Simulation summary

Calculations on clean TiN(100) with adsorbed SiH4 (coverage 0.86 per nm², intact) with RPBE yield a shortest bond from adsorbate Si to surface N of 1.78 Å.
With RPBE, we obtain for SiH4 adsorbed on bare β-Mo2N(001) (coverage 0.69 per nm², intact) (remark: the surface is metastable, as it has a lower form; at best metastable, as a reacted form is lower in r2SCAN+rVV10) a shortest bond from adsorbate Si to surface N of 1.77 Å.
With vdW-DF2, we obtain for SiCl4 adsorbed on clean tetragonal W2N(001) (β-Mo2N type) (coverage 0.68 per nm², intact) (remark: the surface is metastable, as it has a lower form; at best metastable, as a reacted form is lower in r2SCAN+rVV10; a bond of the surface opens) a shortest bond from adsorbate Si to surface N of 1.73 Å.
Calculations on distorted cubic TaN(100), bare, with adsorbed SiH2 (coverage 0.65 per nm², intact) with rev-vdW-DF2 (remark: the thin slab distorts; the surface is metastable, as it has a lower form; a bond of the surface opens) yield a shortest bond from adsorbate Si to surface N of 1.68 Å.